First-principles data

Compound, Space group, Functional, Theoretical Eg [eV]
YPaPoO₆, "Cmcm, #63", HSE, 3.20
Cd₂PI, "Pmc2₁, #26", HSE06+D3, 2.26